We ran r²SCAN on MgCd2ZnSO3 in Pm, No. 6 (+1.6% [010] uniaxial strain) and found that its energy relative to the unstrained cell is 1.032 meV/atom and its uniaxial stress, positive in tension is 1.311 GPa. We ran PET-OMAD-S+D3(BJ) (machine-learned potential) on Mg2Al2Te4Se in P-3m1 (-0.5% uniaxial strain along [1-100]) and found that its energy relative to the unstrained cell is 0.124 meV/atom and its uniaxial stress, positive in tension is -0.289 GPa.